Computed values

Calculations on substitutional bismuth on the selenium site (Bi_Se) (next to 3 Mo) in trigonal TaMoS2Se2 [P3m1] (1 in every 8 substituted) with MACE-MPA-0 (machine-learned potential) (remark: doubtful: it includes the strain energy of another functional's geometry) yield a substitutional energy of 1.62 eV.